Formula; Space group; Theory; Mean atomic volume [Å³ per atom]
InTi4N3; R-3m; r²SCAN; 11.8
Ga3W2Ti3H; P6_3/mcm, No. 193; GGA-PBE; 14.5